Calculated properties

[GW (G₀W₀@r²SCAN)] PSSb [P1]: calculated energy gap = 1.82 eV
[HSE] AsP2Sc4Se [P4/mmm]: calculated energy gap = 0.00 eV
[HSE] AgCu3Pd2, (101) thin film, approximately 8 Å thick, {310} in cubic notation, with gold replacing the outermost copper: calculated energy gap = 0.00 eV
[r²SCAN+rVV10] BaPdO3 [C2/m], (100) surface, 14.6 Å film: calculated energy gap = 1.73 eV
[LDA] ordered Si0.5Ge0.5 [Cm], (010) surface plane, H-passivated thin film, t = 7.9 Å: calculated energy gap = 1.06 eV; vs measured: Si0.5Ge0.5 (alloy, amorphous): optical gap = 1.45 eV (film, hydrogenated a-Si,Ge:H, about 50 at.% Ge, glow discharge, Tauc plot)
[HSE] Cr6Ge6Sc [P6/mmm], (10-11) surface plane, film 3.8 angstroms in thickness: calculated energy gap = 0.00 eV
[HISS] Co3Fe5 [I4/mmm], (100) surface plane, film 5.9 angstroms in thickness: calculated energy gap = 0.00 eV
[HSE] Pt4Ag [R-3m], (0001) surface, 11.6 Å film: calculated energy gap = 0.00 eV
[HISS] GeS2 [Fdd2]: calculated energy gap = 4.12 eV; vs measured: GeS2 (phase not stated): band gap = 3.4 eV
[HSE] Au3CuIn [P21/c], (110) surface plane, film 8.7 angstroms in thickness: calculated energy gap = 0.00 eV
[r²SCAN] Ba2CaB2Se3S3 [P1]: calculated energy gap = 2.30 eV
[HSE] BLaNPt [P4/nmm]: calculated energy gap = 0.00 eV; vs measured: band gap = 0 eV (a metal, no gap)
[r²SCAN] Ga3Al2N3P2 [R3m]: calculated energy gap = 0.00 eV
[r²SCAN-L] Sc4SeTe4 [P-1]: calculated energy gap = 0.00 eV
[LDA] Al2AsInP2 [I-4m2]: calculated energy gap = 1.42 eV
[r²SCAN+rVV10] CuGaZr4 [P4/mcc], (101) surface plane, film 6.1 angstroms in thickness: calculated energy gap = 0.00 eV
[HSE03] Co2Ga5La [Immm], (010) surface plane, film 13.7 angstroms in thickness: calculated energy gap = 0.00 eV
[HSE] Co3Ru2, (001) thin film, t_film ≈ 13 Å, surface ∥ parent {110}_cubic: calculated energy gap = 0.00 eV
[HISS] Ag2CrF8Ga [Cmmm], (010) surface plane, film 3.8 angstroms in thickness: calculated energy gap = 5.30 eV
[HSE12s] I6Mn2Pb [C2/m], free-standing 2D crystal, 2L: calculated energy gap = 3.62 eV
[GGA-PBEsol] NaP, (001) thin film, approximately 10 Å thick: calculated energy gap = 1.15 eV
[HSEsol] ordered Hf0.5Ti0.5Ni [R-3m], (11-20) surface plane, film 4.1 angstroms in thickness: calculated energy gap = 0.00 eV
[N12] CaGaInPd2, (100) thin film, roughly 9 angstroms thick, using the ordered phase's crystallographic axes, outermost gallium atoms replaced by tin: calculated energy gap = 0.00 eV
[HSE] CNTaW [P-6m2], (11-20) surface plane, film 4.4 angstroms in thickness: calculated energy gap = 0.00 eV